First-principles data

monoclinic gallia, Cl_{O}-In_{Ga} pair
functional: PBE0
Eb (Cl_{O}⁺¹ + In_{Ga}⁰ ⇌ (Cl_{O}–In_{Ga})⁺¹, positive = bound): -0.14 eV

alpha-quartz silicon(IV) oxide (P3₂21), C_{O}-S_{O} pair
functional: PBE0
remark: C_O–S_O(-1) has rearranged away from the named sites
Eb (C_{O}⁻¹ + S_{O}⁰ ⇌ (C_{O}–S_{O})⁻¹, positive = bound): 0.93 eV